| Crystal | Space group | Case | Functional | Remark | Result |
|---|---|---|---|---|---|
| Zr$_2$Ta$_3$Ir (10$\bar{1}$0) surface | #194 | 9.5 Å film | r2SCAN+SOC | - | N(E) within ~0.2 eV of E$_F$ 1.090 states/eV per atom |
| Ta$_3$W$_2$Mo | - | (100) film, about 8 Å thick (on the ordered crystal's own axes), with Co for the outermost W | DFT (r2SCAN) | - | N(E) within ~0.2 eV of E$_F$ 0.765 states/eV per atom; spin polarisation near the Fermi level -7.57 %; largest atomic spin magnetic moment 1.645 μB |
| ScNiAlN (101) surface | #129 | 9.4 Å film | DFT (LDA) | - | N(E) within ~0.2 eV of E$_F$ 0.500 states/eV per atom |
| Mg$_2$Sc$_3$Ni$_2$ | - | (110) film, about 11 Å thick (on the ordered crystal's own axes), with In for the outermost Mg | HSEsol | - | N(E) within ~0.2 eV of E$_F$ 0.531 states/eV per atom; spin polarisation near the Fermi level 7.44 %; largest atomic spin magnetic moment 0.496 μB |
| W$_3$Al$_8$ (100) surface | #12 | 13.4 Å film | DFT (r2SCAN) | - | N(E) within ~0.2 eV of E$_F$ 0.437 states/eV per atom |
| Y$_3$Pd$_2$ (100) surface | #127 | 3.8 Å film | DFT (PBEsol) | - | N(E) within ~0.2 eV of E$_F$ 1.069 states/eV per atom |
| Mn2FeNi | I-4m2 | (100) surface, 5.2 Å film | DFT (PBEsol) | doubtful | N(E) within ~0.2 eV of E$_F$ 1.282 states/eV per atom; spin polarisation near the Fermi level 4.88 %; largest atomic spin magnetic moment 3.144 μB |
| LaRhSn$_2$ (100) surface | #63 | 6.8 Å film | DFT (r2SCAN) | - | N(E) within ~0.2 eV of E$_F$ 0.810 states/eV per atom |
| CoCu$_2$ (001) surface | #10 | 18.5 Å film | HSEsol | - | N(E) within ~0.2 eV of E$_F$ 0.250 states/eV per atom; spin polarisation near the Fermi level -9.80 %; largest atomic spin magnetic moment 2.210 μB |
| ScHfNi | - | (001) film, about 8 Å thick (on the ordered crystal's own axes) | hybrid DFT (HSE06) | doubtful: the average over energy may be far from the value at the Fermi level itself, and can even change the other way | N(E) within ~0.2 eV of E$_F$ 0.580 states/eV per atom |
| Zr$_2$Ag$_3$ (110) surface | #139 | 4.7 Å film | r2SCAN+SOC | - | N(E) within ~0.2 eV of E$_F$ 0.814 states/eV per atom |
| Mg$_5$Rh$_6$Bi | - | (010) film, about 13 Å thick ({110} on the underlying cubic axes), with Li for the outermost Mg | hybrid DFT (HSE06) | - | N(E) within ~0.2 eV of E$_F$ 0.424 states/eV per atom |
| Mo$_6$Ni$_7$ (10$\bar{1}$1) surface | #166 | 4.0 Å film | r2SCAN+rVV10 | - | N(E) within ~0.2 eV of E$_F$ 1.113 states/eV per atom |
| Ba$_4$PtAg$_2$ (110) surface | #12 | 4.5 Å film | DFT (PBEsol) | - | N(E) within ~0.2 eV of E$_F$ 0.888 states/eV per atom |
| SrLaCo | Cmcm | (100) surface, 3.9 Å film | hybrid DFT (HSE06) | doubtful: a label or description may not fit the structure that was computed | N(E) within ~0.2 eV of E$_F$ 0.906 states/eV per atom |
| TiCu2Al | P63/mmc | (10-10) surface, 10.6 Å film | optPBE-vdW | - | N(E) within ~0.2 eV of E$_F$ 0.645 states/eV per atom |
| Pd$_8$AgTe$_2$ (100) surface | #12 | 13.8 Å film | hybrid DFT (HSE06) | - | N(E) within ~0.2 eV of E$_F$ 0.306 states/eV per atom |
| NpAsTe | #129 | - | optB86b-vdW+SOC | - | N(E) within ~0.2 eV of E$_F$ 1.872 states/eV per atom; largest atomic spin magnetic moment 3.135 μB; maximum absolute local orbital moment 3.515 μB |
| PtAg8 | I4/mmm | (001) surface, 4.0 Å film | SOGGA | doubtful | N(E) within ~0.2 eV of E$_F$ 0.283 states/eV per atom |
| TaIrAl | #189 | - | OFR2 | - | N(E) within ~0.2 eV of E$_F$ 0.384 states/eV per atom |
| NbRu$_3$Ge$_2$ (110) surface | #123 | 10.6 Å film | DFT (PBEsol) | - | N(E) within ~0.2 eV of E$_F$ 0.486 states/eV per atom |
| Ag$_8$Zn$_2$Ga (001) surface | #12 | 12.2 Å film | DFT (PBEsol) | - | N(E) within ~0.2 eV of E$_F$ 0.358 states/eV per atom |
| SnAs (tin arsenide) | - | (110) film, about 12 Å thick, with Si for the outermost Sn | DFT (r2SCAN) | doubtful | N(E) within ~0.2 eV of E$_F$ 0.350 states/eV per atom |
| Ti7Rh | Immm | (100) surface, 6.1 Å film | DFT (PBEsol) | - | N(E) within ~0.2 eV of E$_F$ 1.808 states/eV per atom |